scheelite-type SrZnF$_{4}$ (001)/orthorhombic TiP$_{2}$S$_{6}$ (100) stack by r²SCAN+rVV10 → work per unit area to separate the interface into two free surfaces 0.15 J/m^2, closest atomic contact across the interface 2.85 angstrom, interface dipole potential 0.27 eV